DFT results

TlCrVI6(11-20) slab [P312, No. 149], thickness t = 14.2 Å / hybrid DFT (HSE06) / magnetic moment per atom: 0.67 μB/atom